Simulation summary

Task: estimate the DFT (r2SCAN) result for ScMg$_2$ (Cmcm, orthorhombic).
Answer: wavelength at the reflectance minimum 420 nm and reflectivity at the dip 54 %

Q: What does r2SCAN+U give for Sr$_3$TiNb$_2$O$_9$ (P$\bar{3}$m1, trigonal)?
A: The net magnetic moment μ is 0.01 μ_B/atom.

Task: estimate the DFT (r2SCAN) result for Ba$_3$RhAg (P2$_1$/m, monoclinic).
Answer: ⟨V$_{Bader}$⟩(Ba) 35.1 Å³, ⟨V$_{Bader}$⟩(Rh) 31.4 Å³ and ⟨V$_{Bader}$⟩(Ag) 49.9 Å³

Q: What does DFT (r2SCAN) give for Hf$_2$N$_2$S (P$\bar{3}$m1, trigonal)?
A: The bulk modulus divided by modulus of rigidity is 2.02, the P-wave velocity V$_P$ is 5.51 km/s, the shear sound velocity is 3.01 km/s, the average acoustic velocity is 3.36 km/s, the Debye temperature is 413 K and the minimum lattice thermal conductivity is 1.1 W/(m·K).